Simulation summary

Within PET-MAD-S 1.6 (machine-learned potential), Sn substituting for Ga in Zr4GaAl (P4/mcc) (1 in 4) is found to have a substitution energy of 0.16 eV. An Al-for-Ga substitution (site 4 of 4) in Ga4HgSb4Se (No. 160) (1 in 16) was studied in r2SCAN+rVV10 (remark: doubtful: it includes the strain energy of another functional's geometry), where its substitution energy equals -0.05 eV. A Zr-for-Nb substitution in NbOI3 (No. 5) (1 in 6) was studied in rVV10, where its substitution energy equals -1.31 eV. A Pt-for-Ni substitution (next to 2 Co, 8 Fe and 2 Ni) in Ni3CoFe4 (No. 139) (1 in 12) was studied in GAM (remark: doubtful: it includes the strain energy of another functional's geometry), where its substitution energy equals -0.32 eV. Within r2SCAN+D3(BJ), Au substituting for Cd in CdSe (Fm-3m) (1 in 16) (remark: doubtful: it includes the strain energy of another functional's geometry) is found to have a substitution energy of 1.80 eV. An In-for-Ge substitution in SnGeSi6 (No. 38) (1 in 4) was studied in DFT (r2SCAN) (remark: doubtful), where its substitution energy equals 0.72 eV. A Hf-for-Ca substitution in Pt9Ca2Sr (No. 12) (1 in 6) was studied in BEEF-vdW (remark: doubtful: it includes the strain energy of another functional's geometry), where its substitution energy equals 0.81 eV. A Co-for-Pd substitution in GaCuPdO4 (No. 74) (1 in 4) was studied in hybrid DFT (HSE06), where its substitution energy equals -2.58 eV. Within MACE-MPA-0 (machine-learned potential), a Gd-for-Sr substitution in tetragonal TiSrO3 (No. 140) (1 in 8) is found to have a substitution energy of -0.85 eV. A Li-for-Zn substitution (site 4 of 5) in Zn7CuSr2 (No. 21) (1 in 21) was studied in SevenNet-0 (machine-learned potential), where its substitution energy equals 0.34 eV. A Ge-for-Fe substitution in clinopyroxene FeLiSi2O6 (No. 15) (1 in 4) was studied in r2SCAN+rVV10 (remark: not the ground state), where its substitution energy equals 0.15 eV. Within hybrid DFT (HSE06), a Mg-for-Sn substitution in Ti4C2GeSn (No. 187) (1 in 4) (remark: doubtful) is found to have a substitution energy of 0.19 eV. Within SevenNet-0 (machine-learned potential), a P-for-Se substitution (site 2 of 4) in Pb7Se4Te3 (No. 8) (1 in 12) is found to have a substitution energy of 1.45 eV. Within MACE-MPA-0 (machine-learned potential), Sr substituting for Rb in Cs3RbHg2Sn2 (Pm) (1 in 4) (remark: doubtful: it relaxed to a cell whose proportions differ from the given one's by over 8%) is found to have a substitution energy of -0.14 eV. A S-for-N substitution in Zn3Hf3N (No. 227) (1 in 4) was studied in N12 (remark: doubtful: it includes the strain energy of another functional's geometry), where its substitution energy equals 1.22 eV. Within HSE06+D3(BJ), an As-for-Se substitution (site 3 of 4) in MoWTi2Se8 (No. 44) (1 in 16) (remark: doubtful: it includes the strain energy of another functional's geometry) is found to have a substitution energy of 2.13 eV.